{"formula": "tetragonal LiAsN2", "sg": "I-42d, No. 122", "xc": "PET-MAD-S 1.6 (machine-learned potential)", "C44 [GPa]": 112.1, "ν (Hill average)": 0.249, "longitudinal sound velocity vl (polycrystalline) [km s⁻¹]": 6.830, "polycrystalline transverse sound velocity [km s⁻¹]": 3.949, "Debye temperature ΘD from the average sound velocity [K]": 589.5}
{"formula": "tetragonal SrAg2S2", "sg": "I41/amd, No. 141", "xc": "PET-OMat-S (machine-learned potential)", "C44 [GPa]": 11.90, "ν (Hill average)": 0.322, "longitudinal sound velocity vl (polycrystalline) [km s⁻¹]": 3.444, "polycrystalline transverse sound velocity [km s⁻¹]": 1.764, "Debye temperature ΘD from the average sound velocity [K]": 202.6}
{"formula": "LaCuSb", "sg": "I41md", "xc": "MACE-MPA-0 (machine-learned potential)", "C44 [GPa]": 36.75, "ν (Hill average)": 0.262, "longitudinal sound velocity vl (polycrystalline) [km s⁻¹]": 4.045, "polycrystalline transverse sound velocity [km s⁻¹]": 2.297, "Debye temperature ΘD from the average sound velocity [K]": 260.2}
{"formula": "trigonal Cd3ZnSTe3", "sg": "P3m1, No. 156", "xc": "PET-OMat-S+D3(BJ) (machine-learned potential)", "C44 [GPa]": 10.83, "ν (Hill average)": 0.360, "longitudinal sound velocity vl (polycrystalline) [km s⁻¹]": 3.376, "polycrystalline transverse sound velocity [km s⁻¹]": 1.581, "Debye temperature ΘD from the average sound velocity [K]": 169.5}
{"formula": "rhombohedral InAl4N5", "sg": "R3m, No. 160", "xc": "PET-OMat-S (machine-learned potential)", "C44 [GPa]": 93.49, "ν (Hill average)": 0.245, "empirical-model Hv [GPa]": 15.98, "longitudinal sound velocity vl (polycrystalline) [km s⁻¹]": 8.670, "polycrystalline transverse sound velocity [km s⁻¹]": 5.037, "Debye temperature ΘD from the average sound velocity [K]": 733.8}
{"formula": "CsLuSeTe", "sg": "R3m", "xc": "PET-MAD-S 1.6 (machine-learned potential)", "C44 [GPa]": 19.61, "ν (Hill average)": 0.252, "longitudinal sound velocity vl (polycrystalline) [km s⁻¹]": 3.191, "polycrystalline transverse sound velocity [km s⁻¹]": 1.837, "Debye temperature ΘD from the average sound velocity [K]": 186.5}
{"formula": "tetragonal Sn2CGe", "sg": "P-4m2, No. 115", "xc": "PET-OMat-S (machine-learned potential)", "C44 [GPa]": 43.03, "ν (Hill average)": 0.283, "empirical-model Hv [GPa]": 5.164, "longitudinal sound velocity vl (polycrystalline) [km s⁻¹]": 4.362, "polycrystalline transverse sound velocity [km s⁻¹]": 2.401, "Debye temperature ΘD from the average sound velocity [K]": 282.1}
{"formula": "rhombohedral In5N3P2", "sg": "R3m, No. 160", "xc": "PET-MAD-S 1.6 (machine-learned potential)", "C44 [GPa]": 33.12, "ν (Hill average)": 0.318, "empirical-model Hv [GPa]": 6.063, "longitudinal sound velocity vl (polycrystalline) [km s⁻¹]": 5.071, "polycrystalline transverse sound velocity [km s⁻¹]": 2.618, "Debye temperature ΘD from the average sound velocity [K]": 325.8}
{"formula": "tetragonal CoPt2Cu", "sg": "P4/mmm, No. 123", "xc": "SevenNet-0 (machine-learned potential)", "C44 [GPa]": 64.56, "ν (Hill average)": 0.366, "longitudinal sound velocity vl (polycrystalline) [km s⁻¹]": 3.994, "polycrystalline transverse sound velocity [km s⁻¹]": 1.838, "Debye temperature ΘD from the average sound velocity [K]": 256.9}
{"formula": "tetragonal In4GaP4As", "sg": "I-4m2, No. 119", "xc": "PET-OMat-S (machine-learned potential)", "C44 [GPa]": 42.49, "ν (Hill average)": 0.266, "empirical-model Hv [GPa]": 4.896, "longitudinal sound velocity vl (polycrystalline) [km s⁻¹]": 4.665, "polycrystalline transverse sound velocity [km s⁻¹]": 2.634, "Debye temperature ΘD from the average sound velocity [K]": 295.0}
{"formula": "CsGeSb", "sg": "P3m1", "xc": "PET-MAD-S 1.6+D3(BJ) (machine-learned potential)", "C44 [GPa]": 19.18, "ν (Hill average)": 0.234, "longitudinal sound velocity vl (polycrystalline) [km s⁻¹]": 3.005, "polycrystalline transverse sound velocity [km s⁻¹]": 1.771, "Debye temperature ΘD from the average sound velocity [K]": 178.0}
{"formula": "SrLa2S2H4", "sg": "I4/mmm", "xc": "SevenNet-0 (machine-learned potential)", "C44 [GPa]": 34.26, "ν (Hill average)": 0.279, "longitudinal sound velocity vl (polycrystalline) [km s⁻¹]": 4.902, "polycrystalline transverse sound velocity [km s⁻¹]": 2.716, "Debye temperature ΘD from the average sound velocity [K]": 346.5}
{"formula": "cubic NbRh2Cu", "sg": "Fm-3m, No. 225", "xc": "PBEsol", "C44 [GPa]": 125.2, "free-carrier plasma energy averaged over all directions [eV]": 3.565, "product of resistivity and electron mean free path, averaged over directions [10⁻¹⁶ Ω m²]": 20.62, "ν (Hill average)": 0.418}
{"formula": "rhombohedral In2As2STe5", "sg": "R3m, No. 160", "xc": "LDA", "C44 [GPa]": 8.45, "ν (Hill average)": 0.350}
{"formula": "Mg2Cu3Si", "sg": "R-3m", "xc": "MACE-MPA-0 (machine-learned potential)", "C44 [GPa]": 49.86, "ν (Hill average)": 0.259, "longitudinal sound velocity vl (polycrystalline) [km s⁻¹]": 5.756, "polycrystalline transverse sound velocity [km s⁻¹]": 3.281, "Debye temperature ΘD from the average sound velocity [K]": 445.7}
{"formula": "cubic TaCo3S4", "sg": "P-43m, No. 215", "xc": "PBEsol", "remark": "not the ground state; doubtful: the run may have ended in a false, metastable or unconverged electronic or spin state", "C44 [GPa]": 13.76, "maximum local spin moment [Bohr magnetons]": 1.663}